First-principles data

Within PET-OMat-S (machine-learned potential), Co4GaSn3 (Pmmm) is found to have a K0 of 128 GPa.